Computed values

r2SCAN+rVV10 predicts that Pnma SrRuO3 (010) on top of R-3c LaAlO3 (01-12) has a smallest cross-interface atomic separation of 1.89 angstrom.
r2SCAN+rVV10 predicts that Pmmn Cu3Al (001) on top of R-3m B (10-11) has a smallest cross-interface atomic separation of 2.07 angstrom.
r2SCAN+rVV10 gives P63/mmc Ti (0001) on top of R-3m NiCl2 (0001) a smallest cross-interface atomic separation of 2.53 angstrom.
r2SCAN+rVV10 predicts that Fm-3m Ag(110) on Pnma LaInO3(100) has a smallest cross-interface atomic separation of 2.21 angstrom and an interface dipole potential step ΔV of 0.0606 eV.
r2SCAN+rVV10 gives P-3m1 Ti2O(01-11) on F-43m BAs(110) a smallest cross-interface atomic separation of 2.23 angstrom and an interface dipole potential step ΔV of -1.31 eV.
r2SCAN+rVV10 gives I4/mmm In(101) on P63/mmc K3Sb(0001) a smallest cross-interface atomic separation of 2.90 angstrom and an interface dipole potential step ΔV of 2.36 eV.
r2SCAN+rVV10 gives Im-3m Mo(110) on I41/amd ScPO4(100), fit 2 a smallest cross-interface atomic separation of 2.11 angstrom and an interface dipole potential step ΔV of 0.460 eV.
r2SCAN+rVV10 gives R-3m Pt3Te4 (0001) on top of P21/c HfO2 (10-1) a smallest cross-interface atomic separation of 2.74 angstrom and an interface dipole potential step ΔV of -0.410 eV.
r2SCAN+rVV10 predicts that Fm-3m Pt (100) on top of I4/mmm Ba2ZrO4 (001) has a smallest cross-interface atomic separation of 2.09 angstrom and an interface dipole potential step ΔV of 4.01 eV.
r2SCAN+rVV10 predicts that P63/mmc Hf (0001) on top of Fm-3m CdF2 (111) has a smallest cross-interface atomic separation of 2.18 angstrom and an interface dipole potential step ΔV of -0.111 eV.
r2SCAN+rVV10 gives Pbcn Mo2C (010) on top of Pmc21 AlGaN2 (010) [wurtzite (10-10)] a smallest cross-interface atomic separation of 2.00 angstrom and an interface dipole potential step ΔV of 0.341 eV.
r2SCAN+rVV10 predicts that R-3m PdCoO2 (01-15) on top of Pnnm PtO2 (110) has a smallest cross-interface atomic separation of 1.95 angstrom and an interface dipole potential step ΔV of -2.98 eV.
r2SCAN+rVV10 predicts that P63/mcm Zr5Ge3 (10-10) on top of Fm-3m LiBr (100) has a smallest cross-interface atomic separation of 2.50 angstrom and an interface dipole potential step ΔV of 1.21 eV.
r2SCAN+rVV10 gives Fm-3m Au (111) on top of Pm-3m K3OI (100) a smallest cross-interface atomic separation of 2.22 angstrom and an interface dipole potential step ΔV of 3.26 eV.
r2SCAN+rVV10 predicts that Fm-3m Pt (111) on top of Fm-3m CaO (100) has a smallest cross-interface atomic separation of 2.26 angstrom and an interface dipole potential step ΔV of 3.11 eV.
r2SCAN+rVV10 predicts that P63mc AlN(11-20) on Fd-3m C(110) has a smallest cross-interface atomic separation of 1.45 angstrom.
r2SCAN+rVV10 gives Fm-3m TiC (100) on top of I213 Hg3S2Cl2 (100) a smallest cross-interface atomic separation of 2.26 angstrom and an interface dipole potential step ΔV of -1.16 eV.
r2SCAN+rVV10 gives P21/c MoO2 (10-1) on top of F-43m ZnTe (110) a smallest cross-interface atomic separation of 1.93 angstrom and an interface dipole potential step ΔV of -0.143 eV.
r2SCAN+rVV10 predicts that Pm-3m ZrRu (110) on top of Pmc21 AlGaN2 (010) [wurtzite (10-10)], fit 3 has a smallest cross-interface atomic separation of 2.17 angstrom and an interface dipole potential step ΔV of -0.144 eV.
r2SCAN+rVV10 predicts that Cmcm YGe (111) on top of Fm-3m CaO (100) has a smallest cross-interface atomic separation of 2.28 angstrom and an interface dipole potential step ΔV of 2.05 eV.
r2SCAN+rVV10 gives Fm-3m RbF (100) on top of P-43m Cu3TaSe4 (100) a smallest cross-interface atomic separation of 1.89 angstrom.
r2SCAN+rVV10 predicts that Pnma Ru4Si3(001) on F-43m ZnS(100) has a smallest cross-interface atomic separation of 2.12 angstrom and an interface dipole potential step ΔV of -2.08 eV.
r2SCAN+rVV10 predicts that P63/mmc Ti(10-10) on F-43m GaN(100) has a smallest cross-interface atomic separation of 1.96 angstrom and an interface dipole potential step ΔV of -2.84 eV.
r2SCAN+rVV10 predicts that P4/nmm HfSiS (001) on top of F-43m BeS (110), fit 2 has a smallest cross-interface atomic separation of 3.32 angstrom and an interface dipole potential step ΔV of 0.00989 eV.
r2SCAN+rVV10 predicts that Pm-3n W (100) on top of R-3c InF3 (10-14) has a smallest cross-interface atomic separation of 1.94 angstrom and an interface dipole potential step ΔV of -1.81 eV.
r2SCAN+rVV10 predicts that P63/mmc C(0001) on Fm-3m NaCl(100) has a smallest cross-interface atomic separation of 3.45 angstrom and an interface dipole potential step ΔV of -0.191 eV.
r2SCAN+rVV10 gives F-43m CdS (100) on top of Fd-3m CoAl2O4 (100), fit 2 a smallest cross-interface atomic separation of 2.24 angstrom and an interface dipole potential step ΔV of 1.09 eV.
r2SCAN+rVV10 predicts that F-43m YPtSb (110) on top of I4mm Pb2ZrTiO6 (100) [perovskite (110)] has a smallest cross-interface atomic separation of 2.17 angstrom.
r2SCAN+rVV10 predicts that Pm-3m PrCd(100) on I-42m Ag2BaGeS4(110) has a smallest cross-interface atomic separation of 2.66 angstrom and an interface dipole potential step ΔV of -0.950 eV.
r2SCAN+rVV10 predicts that Fm-3m Ag(100) on P42/mnm MgSb2O6(001), fit 2 has a smallest cross-interface atomic separation of 2.32 angstrom and an interface dipole potential step ΔV of -1.62 eV.
r2SCAN+rVV10 gives P63/mmc Pm (0001) on top of Fm-3m SrO (100) a smallest cross-interface atomic separation of 2.48 angstrom and an interface dipole potential step ΔV of 3.13 eV.
r2SCAN+rVV10 predicts that P63/mmc Co (0001) on top of P3121 AlPO4 (0001) has a smallest cross-interface atomic separation of 2.04 angstrom and an interface dipole potential step ΔV of -0.960 eV.